Ca2ZnGa (space group Fm-3m) was studied in SCAN, where its energy of formation equals -0.38 eV/atom.

orthorhombic Zn₃CdSeTe₃ (space group Amm2) was studied in PET-MAD-S 1.6 (machine-learned potential) (remark: without LO-TO splitting), where its top optical phonon equals 179 cm-1.

Within r²SCAN, Sc3AlSi2 (space group Immm) (remark: without LO-TO splitting) is found to have a top optical phonon of 373 cm-1.

MoPt2-type Ni₂Cr (space group Immm) was studied in r²SCAN, where its computed band gap equals 0.00 eV.

Within r²SCAN, tetragonal Cs₂SF₄Cl₂ (space group I4/m) (remark: without LO-TO splitting) is found to have a top optical phonon of 488 cm-1.

Within r²SCAN, rhombohedral Si₅C₂Ge₃ (space group R3m) (at 8 GPa) is found to have a volume of 15.4 Å³/atom.

tetragonal In₂Ir₂La (space group I4/mmm) was studied in LDA (remark: doubtful: it includes the strain energy of another functional's geometry), where its energy of formation equals -0.25 eV/atom.

Within r²SCAN, YGaCO (space group R-3m) (-1.5% uniaxial strain along [1-100]) is found to have a lowest optical phonon at the zone centre (negative if imaginary) of 91.39 cm⁻¹, a mean electronic relative permittivity of 7.492 and a long-wavelength refractive index (mean over directions) of 2.737.

Within r²SCAN, Nb3CoAl3Ga2 (space group P-62m) is found to have a volume of 15.4 Å³/atom.

Within mTASK, Ba4SnSiTe8 (space group Pm) is found to have a computed smallest direct gap of 1.697 eV.

Mn2FeAl (space group P4/mmm) was studied in MACE-MPA-0 (machine-learned potential) (remark: doubtful: it relaxed to a cell whose proportions differ from the given one's by over 8%), where its elastic constant C44 equals 134.7 GPa, its Poisson's ratio (Hill average) equals 0.313, its longitudinal speed of sound in a polycrystal equals 5.776 km/s, its transverse speed of sound in a polycrystal equals 3.016 km/s and its elastic Debye temperature equals 434.4 K.

trigonal SnAuSb (space group P3m1) (at 6 GPa) was studied in GGA-PBEsol, where its volume equals 22.7 Å³/atom.

tetragonal rutile SnO₂ (biaxially strained by +0.75% in the (100) plane) was studied in PET-OMat-S+D3(BJ) (machine-learned potential), where its mean lattice thermal conductivity at 300 K equals 34.22 W/(m K), its lattice thermal conductivity across the c axis at 300 K equals 29.19 W/(m K), its lattice thermal conductivity along the c axis at 300 K equals 44.27 W/(m K) and its mean lattice thermal conductivity at 300 K with a single isotope of each element equals 35.90 W/(m K). As measured, unstrained SnO2 (P42/mnm) has a thermal conductivity of 0.302 W/(cm K) (ceramic, 310.5 K, 98 wt% SnO2, bulk density 6.56 g/cm3). As measured, unstrained SnO2 (rutile, P42/mnm) has a thermal conductivity of 55 W/(m K) (in the basal plane). As measured, unstrained SnO2 (tetragonal, P42/mnm) has a thermal conductivity of 51.4 W/(m K) (single crystal, along c, 298 K, laser flash).

Si7C (space group I-42m) (at 7.5 GPa) was studied in GGA-PBEsol, where its volume equals 16.1 Å³/atom.

Within PET-OMat-S (machine-learned potential), HfZrSi (space group P4/nmm) is found to have a shear modulus (Hill average) of 39.12 GPa, a Young's modulus (Hill average) of 106.2 GPa, an elastic constant C11 of 146.9 GPa, an elastic constant C12 of 136.7 GPa, an elastic constant C13 of 75.87 GPa and an elastic constant C33 of 252.0 GPa.

trigonal Cu₂YLaS₄ (space group P3̄m1) (biaxially strained by +1.5% in the (112̄0) plane) was studied in r²SCAN, where its energy relative to the unstrained cell equals 4.394 meV/atom and its mean in-plane stress, positive in tension equals 1.707 GPa.

monoclinic La₃KCs₂TeSe₅ (space group Cm) was studied in r²SCAN, where its mean electronic relative permittivity equals 4.892 and its long-wavelength refractive index (mean over directions) equals 2.212.

orthorhombic IrCuSiS₄ (space group Imma) (fixed CuIrGeS₄ cell) was studied in DD-RSH-CAM, where its computed band gap equals 2.19 eV.

Within r²SCAN, tetragonal CdRb₂F₂Cl₂ (space group I4/mmm) (at 1.5 GPa) is found to have a static permittivity of 5.7.

Within GGA-PBEsol, tetragonal AlFe₆Ge (space group P4/mmm) (remark: without LO-TO splitting) is found to have a top optical phonon of 362 cm-1.

Within PET-MAD-S 1.6 (machine-learned potential), Ba2AlVO6 (space group Fm-3m) is found to have a longitudinal speed of sound in a polycrystal of 7.288 km/s, a transverse speed of sound in a polycrystal of 4.323 km/s and an elastic Debye temperature of 624.5 K.

orthorhombic SnTaHf₂ (space group Cmcm) was studied in MS0, where its energy of formation equals -0.26 eV/atom.

tetragonal Bi₂Mg₄O (space group I4/mmm) was studied in MACE-MPA-0 (machine-learned potential), where its lowest optical phonon at the zone centre (negative if imaginary) equals 54.84 cm⁻¹.

Within SevenNet-l3i5 (machine-learned potential), hexagonal GaZnCa (space group P6₃/mmc) (at 0.5 GPa) is found to have a lowest optical phonon at the zone centre (negative if imaginary) of -29.01 cm⁻¹.